First-principles data

Mo3Te4 (R-3) / DFT (r2SCAN) / width of the hyperbolic energy window 0.00 eV / C*_ab 6 / perceptual lightness L* 68.3 / a* (+ red, − green) 4 / CIELAB yellow-blue coordinate b* -4 / lowest plasma energy E_p over electric-field directions 0.65 eV
TaRu3 (P-6m2) / DFT (r2SCAN) / width of the hyperbolic energy window 0.00 eV / C*_ab 2 / perceptual lightness L* 87.1 / a* (+ red, − green) -1 / CIELAB yellow-blue coordinate b* -2 / lowest plasma energy E_p over electric-field directions 4.20 eV
Sc7In3 (Immm) / r2SCAN+rVV10 / width of the hyperbolic energy window 0.00 eV / C*_ab 7 / perceptual lightness L* 74 / a* (+ red, − green) 2 / CIELAB yellow-blue coordinate b* 7 / lowest plasma energy E_p over electric-field directions 1.62 eV
Mn3Sn2 (Pnma) / DFT (r2SCAN) / width of the hyperbolic energy window 0.00 eV / C*_ab 9 / perceptual lightness L* 78.7 / a* (+ red, − green) -1 / CIELAB yellow-blue coordinate b* 9 / lowest plasma energy E_p over electric-field directions 3.20 eV
CaMgAl (Cmcm) / DFT (r2SCAN) / width of the hyperbolic energy window 0.00 eV / C*_ab 4 / perceptual lightness L* 84 / a* (+ red, − green) 3 / CIELAB yellow-blue coordinate b* 3 / lowest plasma energy E_p over electric-field directions 3.64 eV
Ti8C3N4 (C2/m) / DFT (r2SCAN) / width of the hyperbolic energy window 0.00 eV / C*_ab 11 / perceptual lightness L* 75 / a* (+ red, − green) 5 / CIELAB yellow-blue coordinate b* 10 / lowest plasma energy E_p over electric-field directions 3.49 eV
La3Pd2Sn3 (Cmcm) / DFT (r2SCAN) / width of the hyperbolic energy window 0.00 eV / C*_ab 3 / perceptual lightness L* 74 / a* (+ red, − green) 0.00 / CIELAB yellow-blue coordinate b* 3 / lowest plasma energy E_p over electric-field directions 1.67 eV
Th2SI2 (R-3m) / DFT (r2SCAN) / width of the hyperbolic energy window 0.72 eV / C*_ab 7 / perceptual lightness L* 61 / a* (+ red, − green) 6 / CIELAB yellow-blue coordinate b* 3 / lowest plasma energy E_p over electric-field directions 0.47 eV
Ta2CN (P4/mmm) / DFT (r2SCAN) / width of the hyperbolic energy window 0.00 eV / C*_ab 11 / perceptual lightness L* 94 / a* (+ red, − green) -3 / CIELAB yellow-blue coordinate b* 11 / lowest plasma energy E_p over electric-field directions 9.20 eV
Y2TeS (R3m) / r2SCAN+rVV10 / width of the hyperbolic energy window 0.00 eV / C*_ab 28 / perceptual lightness L* 71 / a* (+ red, − green) 5 / CIELAB yellow-blue coordinate b* 27.4 / solar absorption efficiency of a flat surface 53 %
Hf3C2As (P63/mmc) / DFT (r2SCAN) / width of the hyperbolic energy window 0.56 eV / C*_ab 13 / perceptual lightness L* 79 / a* (+ red, − green) -5 / CIELAB yellow-blue coordinate b* 11 / lowest plasma energy E_p over electric-field directions 2.13 eV
Zr2Si (I4/mcm) / DFT (r2SCAN) / width of the hyperbolic energy window 0.00 eV / C*_ab 4 / perceptual lightness L* 76 / a* (+ red, − green) 4 / CIELAB yellow-blue coordinate b* 1 / lowest plasma energy E_p over electric-field directions 2.86 eV
HfBe2 (P6/mmm) / DFT (r2SCAN) / width of the hyperbolic energy window 0.00 eV / C*_ab 19 / perceptual lightness L* 78.9 / a* (+ red, − green) 0.00 / CIELAB yellow-blue coordinate b* 19 / lowest plasma energy E_p over electric-field directions 5.11 eV
FeCo5Ga4 (P4/mmm) / DFT (r2SCAN) / width of the hyperbolic energy window 0.00 eV / C*_ab 2 / perceptual lightness L* 77 / a* (+ red, − green) -2 / CIELAB yellow-blue coordinate b* 1 / lowest plasma energy E_p over electric-field directions 2.29 eV
Sc4GeS3 (I4/mmm) / DFT (r2SCAN) / width of the hyperbolic energy window 0.00 eV / C*_ab 3 / perceptual lightness L* 65 / a* (+ red, − green) -3 / CIELAB yellow-blue coordinate b* 1 / lowest plasma energy E_p over electric-field directions 4.33 eV
TaNi6In (P4/mmm) / DFT (r2SCAN) / width of the hyperbolic energy window 0.00 eV / C*_ab 7 / perceptual lightness L* 83 / a* (+ red, − green) 3 / CIELAB yellow-blue coordinate b* 6 / lowest plasma energy E_p over electric-field directions 2.24 eV
HgSn2As2 (R-3m) / r2SCAN+rVV10 / width of the hyperbolic energy window 0.00 eV / C*_ab 9 / perceptual lightness L* 82 / a* (+ red, − green) -6 / CIELAB yellow-blue coordinate b* -6 / lowest plasma energy E_p over electric-field directions 4.73 eV
Ti5Si4 (P41212) / DFT (r2SCAN) / width of the hyperbolic energy window 0.00 eV / C*_ab 5 / perceptual lightness L* 76 / a* (+ red, − green) 0.00 / CIELAB yellow-blue coordinate b* 5 / lowest plasma energy E_p over electric-field directions 1.44 eV
Ba9In4 (I4/m) / DFT (r2SCAN) / width of the hyperbolic energy window 0.00 eV / C*_ab 3 / perceptual lightness L* 74 / a* (+ red, − green) -1 / CIELAB yellow-blue coordinate b* 3 / lowest plasma energy E_p over electric-field directions 1.43 eV
tetragonal Mo5Si3 (I4/mcm) / DFT (r2SCAN) / width of the hyperbolic energy window 0.00 eV / C*_ab 4 / perceptual lightness L* 78 / a* (+ red, − green) 2 / CIELAB yellow-blue coordinate b* -3 / lowest plasma energy E_p over electric-field directions 3.27 eV
La3Pd7Ge4 (C2/m) / DFT (r2SCAN) / width of the hyperbolic energy window 0.00 eV / C*_ab 3 / perceptual lightness L* 76 / a* (+ red, − green) -2 / CIELAB yellow-blue coordinate b* 2 / lowest plasma energy E_p over electric-field directions 2.33 eV
Tm3Ni2Ga9 (Immm) / DFT (r2SCAN) / width of the hyperbolic energy window 0.00 eV / C*_ab 2 / perceptual lightness L* 79 / a* (+ red, − green) -1 / CIELAB yellow-blue coordinate b* 1 / lowest plasma energy E_p over electric-field directions 2.73 eV
ThAu2Si2 (I4/mmm) / DFT (r2SCAN) / width of the hyperbolic energy window 0.00 eV / C*_ab 2 / perceptual lightness L* 79 / a* (+ red, − green) -2 / CIELAB yellow-blue coordinate b* 0.0 / lowest plasma energy E_p over electric-field directions 3.57 eV
DyCuSn (P63mc) / DFT (r2SCAN) / width of the hyperbolic energy window 0.08 eV / C*_ab 8 / perceptual lightness L* 80 / a* (+ red, − green) -1 / CIELAB yellow-blue coordinate b* 8 / lowest plasma energy E_p over electric-field directions 1.34 eV
Ni2AlP (P21/c) / DFT (r2SCAN) / width of the hyperbolic energy window 0.00 eV / C*_ab 6 / perceptual lightness L* 76.3 / a* (+ red, − green) 0.00 / CIELAB yellow-blue coordinate b* 6 / lowest plasma energy E_p over electric-field directions 3.47 eV
BaNb7O9 (P4/mmm) / DFT (r2SCAN) / width of the hyperbolic energy window 0.01 eV / C*_ab 7 / perceptual lightness L* 74 / a* (+ red, − green) -2 / CIELAB yellow-blue coordinate b* 7 / lowest plasma energy E_p over electric-field directions 1.55 eV
Th5CoSb3 (P63/mcm) / r2SCAN+rVV10 / width of the hyperbolic energy window 0.00 eV / C*_ab 4 / perceptual lightness L* 76 / a* (+ red, − green) 0.00 / CIELAB yellow-blue coordinate b* 4 / lowest plasma energy E_p over electric-field directions 1.60 eV
Nb6RhAu (Pm-3) / DFT (r2SCAN) / width of the hyperbolic energy window 0.00 eV / C*_ab 1.5 / perceptual lightness L* 85 / a* (+ red, − green) -1 / CIELAB yellow-blue coordinate b* -1 / lowest plasma energy E_p over electric-field directions 2.96 eV
RbAu4Zn4 (I4/m) / DFT (r2SCAN) / width of the hyperbolic energy window 0.00 eV / C*_ab 18 / perceptual lightness L* 84.4 / a* (+ red, − green) 5 / CIELAB yellow-blue coordinate b* 17 / lowest plasma energy E_p over electric-field directions 4.97 eV
Er2Rh12Ge7 (P-6) / DFT (r2SCAN) / width of the hyperbolic energy window 0.00 eV / C*_ab 5 / perceptual lightness L* 80 / a* (+ red, − green) 0.00 / CIELAB yellow-blue coordinate b* 5 / lowest plasma energy E_p over electric-field directions 1.53 eV
shandite-type Co3Sn2S2 / DFT (r2SCAN) / width of the hyperbolic energy window 0.00 eV / C*_ab 1 / perceptual lightness L* 71.5 / a* (+ red, − green) 1 / CIELAB yellow-blue coordinate b* 0.0 / solar absorption efficiency of a flat surface 54 %
InSb2S3 (P-3m1) / r2SCAN+rVV10 / width of the hyperbolic energy window 0.00 eV / C*_ab 4 / perceptual lightness L* 71 / a* (+ red, − green) -3 / CIELAB yellow-blue coordinate b* 3 / solar absorption efficiency of a flat surface 61 %